Calculated properties

1. SrIn2O4 [Ama2, no. 40], +0.75% biaxial strain in the (001) plane: DFT-r2SCAN distance from indium to the furthest atom in its first coordination sphere 2.077 Å, strain perpendicular to the (001) plane -0.404 %
2. Fe3In4 [C2/m], at 16 GPa: DFT-PBEsol distance from indium to the furthest atom in its first coordination sphere 2.831 Å, change in cell volume -13.94 %
3. In2B3N4As [Imm2], +3% biaxial strain in the (001) plane: r²SCAN+D3(BJ) distance from indium to the furthest atom in its first coordination sphere 2.225 Å, strain perpendicular to the (001) plane -1.726 %
4. In7N3Sb2As2 [P1, no. 1], at 1.5 GPa: DFT-r2SCAN (remark: doubtful: a label or description may not fit the structure that was computed) distance from indium to the furthest atom in its first coordination sphere 2.755 Å
5. Al2InAs3 [Cmc21]: DFT-HSE06 distance from indium to the furthest atom in its first coordination sphere 2.641 Å
6. In4ZrTe4 [P-1], -1% uniaxial strain along [001]: DFT-PBEsol distance from indium to the furthest atom in its first coordination sphere 3.836 Å, mean transverse normal strain 0.337 %
7. Ba2SnIn [Cm, no. 8], -4.5% uniaxial strain along [100]: DFT-r2SCAN distance from indium to the furthest atom in its first coordination sphere 2.935 Å, mean transverse normal strain 1.277 %
8. Fe6In2SnPb3 [Imm2, no. 44], at 3 GPa: DFT-r2SCAN (remark: not the ground state) distance from indium to the furthest atom in its first coordination sphere 2.671 Å, change in cell volume -3.757 %